Calculated properties

PBEsol on HSE06 geometries run on 4H-silicon carbide, N–H complex (N_{C}–H_{i}), 4H polytype, charge +1, spin 1/2, on the quasi-cubic site of C, about Cs symmetry, nucleus: C with 4 Si at 1.89 to 1.90 Å and 1 H at 2.06 Å, 2.06 Å from the atom with the most spin, mean of 2 alike (remark: this charge is never the stable one) finished: isotropic ¹³C hyperfine coupling a = 20.7 MHz, axial ¹³C hyperfine coupling b (A∥ = a + 2b) = 5.96 MHz, net spin on the atom (in its Voronoi cell) = 0.058 electrons
DD-PBE0 on HSE06 geometries run on quartz (silica) (P3221, No. 154), B–C complex (B_{Si}–C_{Si}), charge 0, spin 1/2, about C1 symmetry, nucleus: C with 3 O at 1.20 to 1.34 Å, part of the defect, 2.6 Å from the atom with the most spin finished: isotropic ¹³C hyperfine coupling a = -0.18 MHz, axial ¹³C hyperfine coupling b (A∥ = a + 2b) = 0.96 MHz, net spin on the atom (in its Voronoi cell) = -0.001 electrons
r²SCAN on HSE06 geometries run on diamond (carbon), O–vacancy complex (O_{C}–V_{C}), charge -1, spin 3/2, about Cs symmetry, nucleus: C with 4 C at 1.53 to 1.55 Å, 2.35 Å from the atom with the most spin (remark: the ground state is unsure; in a test radical the isotropic part was over 25% off the all-electron value) finished: isotropic ¹³C hyperfine coupling a = 13.3 MHz, axial ¹³C hyperfine coupling b (A∥ = a + 2b) = 1.26 MHz
HSE06 run on diamond cubic Si (Fd-3m), interstitial C next to interstitial N, charge 0, spin 1/2, about Cs symmetry, nucleus: C with 3 Si at 1.79 to 1.84 Å, part of the defect and with the most spin finished: isotropic ¹³C hyperfine coupling a = 51.0 MHz, axial ¹³C hyperfine coupling b (A∥ = a + 2b) = 49.1 MHz, net spin on the atom (in its Voronoi cell) = 0.566 electrons, net s spin on the atom (in its PAW sphere) = 0.017 electrons, net p spin on the atom (in its PAW sphere) = 0.279 electrons
r²SCAN on HSE06 geometries run on monoclinic HfO2 (P21/c), interstitial C, charge -1, spin 1/2, about C1 symmetry, nucleus: C with 1 O at 1.43 Å and 3 Hf at 2.17 to 2.51 Å, part of the defect and with the most spin (remark: this charge is never the stable one; in a test radical the isotropic part was over 25% off the all-electron value) finished: isotropic ¹³C hyperfine coupling a = 98.6 MHz, axial ¹³C hyperfine coupling b (A∥ = a + 2b) = 58.5 MHz